We ran PBEsol on LaAu2Cd2 in I4/mmm and found that its calculated band gap is 0.00 eV.
We ran PBEsol on In₄Ga₃P₅As₂ in R3m, No. 160 and found that its density of states within about 0.4 eV of the Fermi level is 0.448 states/eV per atom.
When Co₄AgRu₅ in P4/mmm, No. 123 ([100] axis strained uniaxially by +2%) is calculated with r²SCAN (remark: doubtful), the energy relative to the unstrained cell is 2.326 meV/atom and the uniaxial stress, positive in tension is 2.113 GPa.
We ran HSE06 on LuGaAl₂O₆ in P4/mmm, No. 123 and found that its density of states within about 0.2 eV of the Fermi level is 0.091 states/eV per atom.
We ran PBEsol on Cr₂O₃ (chromium sesquioxide) in Immm, No. 71 (120° magnetic spiral) and found that its magnetic moment is 0.00 μB/atom.
We ran BEEF-vdW on MnRh7 in Fm-3m and found that its density of states within about 0.4 eV of the Fermi level is 1.242 states/eV per atom and its largest spin moment on one atom is 3.253 μB.
When Sr₅Bi₂OTe in P4/mmm, No. 123 (under 3 GPa pressure) is calculated with rMS-RPBEl, the calculated band gap is 0.86 eV.
We ran HSE06 on TlPb₂F₅ in I4/mmm, No. 139 and found that its calculated smallest direct gap is 4.739 eV.
When LaInCdTeSe₂ in Pm, No. 6 is calculated with r²SCAN, the volume is 34.1 Å³/atom.
When KBiF₆ (potassium hexafluorobismuthate(V)) in R-3, No. 148 is calculated with BLYP+U, the lowest optical phonon at the zone centre (negative if imaginary) is 51.50 cm⁻¹.
When RuPtP in F-43m, No. 216 (biaxially strained by -1% in the (110) plane) is calculated with MGGAC, the calculated band gap is 0.00 eV.
When AgCdAlTe₃ in Cm, No. 8 (biaxially strained by +0.8% in the (001) plane) is calculated with PBEsol, the electron effective mass is 0.08 m_e.
When TaNb₂W₄Mo in R-3m, No. 166 is calculated with PBEsol, the density of states within about 0.2 eV of the Fermi level is 0.489 states/eV per atom, the shear modulus (Hill average) is 109.6 GPa, the Young's modulus (Hill average) is 289.1 GPa, the elastic constant C11 is 401.3 GPa, the elastic constant C12 is 194.2 GPa and the elastic constant C13 is 198.8 GPa.
When Mn3Ge in I4/mmm is calculated with vdW-DF-cx, the density of states within about 0.2 eV of the Fermi level is 0.652 states/eV per atom, the mean Fermi velocity is 2.644 10⁵ m/s, the spin polarisation near the Fermi level is -52.54 % and the largest spin moment on one atom is 2.574 μB. Experiment gives it an ordered moment of 1.9 μB (D0_22, for Mn, 298 K, composition Mn3.4Ge, site II).
When Pd₂NiGe₄ in R-3m, No. 166 is calculated with r²SCAN, the volume is 16.4 Å³/atom.
When Cu₂GaFeO₄ in P-6m2, No. 187 (strained +2.25% in shear between [1-100] and [0001]) is calculated with BEEF-vdW, the density of states within about 0.4 eV of the Fermi level is 0.382 states/eV per atom, the spin polarisation near the Fermi level is -20.08 % and the largest spin moment on one atom is 3.856 μB.
We ran CAM-B3LYP on n-decane (C₁₀H₂₂) (under 1.5 GPa pressure) and found that its calculated band gap is 11.42 eV.
When In₈N₂AsP₃Sb₂ in C2, No. 5 is calculated with r²SCAN, the mean distance from the In site to its first shell of neighbours is 2.206 Å.
When C₃H₅AuClN in P2₁/m, No. 11 (under 2 GPa pressure) is calculated with r2SCANh, the calculated smallest direct gap is 4.320 eV.
We ran r²SCAN on Sc₃TiO₂ in P6₃/mmc, No. 194 (under 6 GPa pressure) and found that its density of states within about 0.4 eV of the Fermi level is 0.580 states/eV per atom.
We ran rVV10 on tetragonal CHN in I4mm (at 2 GPa) (remark: without LO-TO splitting) and found that its highest zone-center phonon is 3097 cm-1.
We ran PET-OMat-S (machine-learned potential) on Ga₄SbAs₃ in P6₃mc, No. 186 (fixed Ga₄SbP₃ cell) and found that its elastic constant C44 is 28.09 GPa, its Poisson's ratio (Hill average) is 0.314, its longitudinal speed of sound in a polycrystal is 4.757 km/s, its transverse speed of sound in a polycrystal is 2.478 km/s and its elastic Debye temperature is 290.5 K.
When keatite (silicon(IV) oxide) in P4₃2₁2, No. 96 ([110] axis strained uniaxially by -4.5%) is calculated with non-SCC DFTB (tight binding), the energy relative to the unstrained cell is 5.162 meV/atom and the uniaxial stress, positive in tension is -2.233 GPa.
We ran r2SCAN+rVV10 on HgSnS₂ in Amm2, No. 38 and found that its formation energy is -0.28 eV/atom.